Calculated properties

Compound, Space group, Method, Atomic volume [Å^3/atom]
orthorhombic Pd3AuIn, "Cmcm, No. 63", DFT-r2SCAN, 16.8